First-principles data

With PET-OMat-S (machine-learned potential), we obtain for a neutral indium-on-magnesium antisite (In_Mg) in Mg2In3AlO8 [R-3m] (28-atom cell, from the pure elements) a ΔEf of 3.5 eV.

With MACE-MPA-0 (machine-learned potential), we obtain for a neutral selenium-on-sulfur antisite (Se_S) (site 2 of 3) in BeZn3S3Se [P3m1] (32-atom cell, from the pure elements) a ΔEf of 0.3 eV.

Calculations on a neutral germanium-on-tin antisite (Ge_Sn) in SnGeO4 [Pnc2] (24-atom cell, from the pure elements) with DFT-PBEsol yield a ΔEf of 0.2 eV.

With DFT-r2SCAN, we obtain for a neutral Hg vacancy (next to 1 Se and 3 Te) in CdHg2SeTe2 [P3m1] (24-atom cell, from the pure elements) (remark: doubtful: it includes the strain energy of another functional's geometry) a ΔEf of 1.5 eV.

Calculations on the neutral lead self-interstitial (Pb_i) in MgPb3Se4 [R-3m] (32-atom cell, from the pure elements) with DFT-PBE yield a ΔEf of 3.0 eV.

With DFT-PBE, we obtain for a neutral ruthenium-on-molybdenum antisite (Ru_Mo) in MoRu [P-6m2] (under +1.6% of biaxial strain in the (0001) plane, 36-atom cell, Mo-rich) (remark: doubtful: it includes the strain energy of another functional's geometry) a ΔEf of -0.7 eV.

With PET-OMat-S (machine-learned potential), we obtain for a neutral V-on-Ni antisite in Pt2Mo-type VNi2 [Immm] (27-atom cell, Ni-rich) a ΔEf of 1.5 eV.

With DFT-PBE, we obtain for a neutral gallium vacancy defect (v_Ga) (site 2 of 3) in ScGa3O6 [Cm] (30-atom cell, from the pure elements) (remark: doubtful: it includes the strain energy of another functional's geometry) a ΔEf of 8.4 eV.

Calculations on a neutral O interstitial in C15 Laves phase BaPd2 [Fd-3m] (24-atom cell, Ba-rich) with DFT-PBEsol yield a ΔEf of -0.8 eV.

Calculations on a neutral Te vacancy (site 2 of 3) in Hf3ZrSe5Te3 [Pm] (24-atom cell, from the pure elements) with PBE+D3(BJ) yield a ΔEf of 3.1 eV.

With PBE+D3(BJ), we obtain for a neutral Cl vacancy (site 2 of 2) in CsRbO6Cl2 [R3m] (30-atom cell, from the pure elements) (remark: doubtful: it includes the strain energy of another functional's geometry) a ΔEf of 1.2 eV.

With SevenNet-0 (machine-learned potential), we obtain for a neutral Sb vacancy in CoSb3 [Im-3] (32-atom cell, Sb-rich) a ΔEf of 1.7 eV.

Calculations on a neutral titanium vacancy defect (v_Ti) (site 2 of 3) in HfTi6N7 [P-1] (28-atom cell, from the pure elements) with DFT-r2SCAN (remark: doubtful: it includes the strain energy of another functional's geometry) yield a ΔEf of 3.1 eV.

Calculations on a neutral calcium vacancy defect (v_Ca) in rock salt CaSe (32-atom cell, Se-rich) with DFT-PBE (remark: doubtful: it includes the strain energy of another functional's geometry) yield a ΔEf of 2.4 eV.

With DFT-PBEsol, we obtain for a neutral interstitial boron atom (B_i) in B20 CoSi [P2_13] (32-atom cell, Co-rich) a ΔEf of 3.2 eV.

With CHGNet 0.3.0 (machine-learned potential), we obtain for the neutral phosphorus self-interstitial (P_i) in P [Cmce] (48-atom cell, from the pure elements) (remark: doubtful: it includes the strain energy of another functional's geometry) a ΔEf of 0.9 eV.